Calculated properties

With r²SCAN, we obtain for NaCl in No. 225 (in shear on (111) along [11-2], other stresses relaxed) (remark: past the first instability in r2SCAN) a distance between the Na-Cl neighbours that the load stretches most (at 49% shear strain) of 3.376 Å.